DFT results

compound & symmetry & method & remark & average distance from the Zr site to the atoms in its nearest-neighbour shell [angstrom] \\
\hline
Zr3VAu2 & Cm & PBEsol & doubtful: the result may have an error that comes from the set-up or the analysis & 3.094 \\
ZrTi$_5$Sn$_2$O & Cm & r2SCAN & - & 2.279 \\